Computed values

## CsCl-type CsBr, in the CsAu lattice
r2SCAN meta-GGA results
average nearest-neighbor distance: 3.707 Å
mean distance d_avg of the 8 nearest atoms from the Br site: 3.707 Å

## Mg1 O4 Si1 Zn1 [#12], uniaxial strain ∥ [010]: -3%, transverse dimensions constant
r2SCAN meta-GGA results
average nearest-neighbor distance: 1.758 Å
shortest O–neighbor distance in the first coordination shell: 1.611 Å
longest O bond length in the first coordination shell: 1.655 Å